methylated amorphous SiO2 (a model of SiOCH), with 2.8 Si-CH3 and 1.4 OH per nm², carrying the product of O-H* + Mo(MeCp)(CO)2(NO) → O-Mo(CO)2(NO)* + MeCpH, reaction Mo(CO)2(NO)* + H2 → Mo(CO)(NO)(H2)* + CO, 1.45 nm² supercell by optB88-vdW//r2SCAN+rVV10 (remark: not checked against measurements; a lower path may exist; one patch of a glass that a learned potential made; the slab may have a lower form) → activation energy from the adsorbed state 1.86 eV, transition-state energy relative to the separated reactants 1.86 eV
a-HfO2 with a surface OH coverage of 6.7 per nm², reaction O-H* + Hf(OiPr)4 → O-Hf(OiPr)3* + iPrOH (Hf(OiPr)4 = tetraisopropoxohafnium) at a full inhibitor layer of (dimethylamino)trimethylsilane (bound by SiMe3(NMe2) + H* → SiC3H9* + C2H7N; 2.5 per nm²), supercell area 1.19 nm², p_gas = 10 Pa by transition-state theory on optB88-vdW//r2SCAN+rVV10 (remark: not checked against measurements; a surface atom is drawn up, over an unknown barrier; from a constrained structure, not a true saddle; one patch of a glass that a learned potential made; the top may be a constrained point on the way into the layer; with estimated vibrations) → common logarithm of the rate coefficient for the reverse process (per second) at 250 °C 10.4, log10 of the probability of reaction per gas-surface collision at 250 °C -6.4
bare (110) face of tungsten, reaction SiH2(NEt2)2 → SiH(NEt2)2* + H* (SiH2(NEt2)2 = bis(diethylamino)silane) at a full inhibitor layer of aniline (bound by aniline → C6H6N* + ½ H2; 2.7 per nm²), supercell area 1.48 nm², p_gas = 10 Pa by transition-state theory on r2SCAN+rVV10 (remark: not checked against measurements; from a constrained structure, not a true saddle; the top may be a constrained point on the way into the layer; with estimated vibrations) → Arrhenius activation energy at 250 °C, relative to the adsorbed state 0.53 eV, log10 A (s⁻¹), reaction from the adsorbed state, 250 °C 12.2, decadic logarithm of the rate coefficient in s⁻¹ for reaction out of the adsorbed state at 250 °C 7.2, common logarithm of the rate coefficient for the reverse process (per second) at 250 °C 8.6, log10 of the probability of reaction per gas-surface collision at 250 °C -4.4
bare (0001) face of ruthenium, reaction Rh(acac)3 → C15H20O6Rh* + H* (by C-H scission; Rh(acac)3 = tris(acetylacetonato)rhodium), supercell area 1.57 nm², p_gas = 10 Pa by transition-state theory on optB88-vdW//r2SCAN+rVV10 (remark: r2SCAN+rVV10 missed its lab check on sticking probabilities; crowded by its periodic images; the adsorbed molecule has a nearly broken bond; with estimated vibrations) → Arrhenius activation energy at 250 °C, relative to the adsorbed state 0.84 eV, decadic logarithm of the rate coefficient in s⁻¹ for reaction out of the adsorbed state at 250 °C 4.9
clean (100) surface of TiN, reaction C2H2N3* + H2 → triazole + H* at a full inhibitor layer of 1,2,4-triazole (bound by triazole → C2H2N3* + ½ H2; 5.6 per nm²), supercell area 1.78 nm², p_gas = 10 Pa by transition-state theory on r2SCAN+rVV10 (remark: this method missed its lab check on layers' densities and losses) → Arrhenius desorption energy E_des of the gaseous product, T = 250 °C 1.20 eV, log10 of the pre-exponential of the product desorption step in s⁻¹ at 250 °C 18.4, lg(k_des/s⁻¹) for gaseous product desorption, T = 250 °C 6.8
bare (110) face of copper, reaction [C4H9S]* + MoO2Cl2 → Cl* + [C4H9S]MoO2Cl at a full inhibitor layer of butanethiol (bound by BuSH → C4H9S* + ½ H2; 5.6 per nm²), 1.08 nm² supercell by optB88-vdW//r2SCAN+rVV10 (remark: not checked against measurements) → reaction energy with the products still adsorbed, referenced to the separated reactants -0.31 eV, reaction energy between isolated reactants and isolated products 0.86 eV